compound & symmetry & theory & alloy formation enthalpy from the F-43m parent compounds AlAs and GaAs [meV atom⁻¹] \\
\hline
luzonite Al0.25Ga0.75As & P-43m, no. 215 & DFT-r2SCAN & 2.716 \\